First-principles data

MS1 gives CN3TaZr3 [Pmm2, No. 25] (remark: doubtful: the k-mesh, or the interpolation on it, may be too coarse) a density of states within about 0.2 eV of the Fermi level of 0.319 states/eV per atom.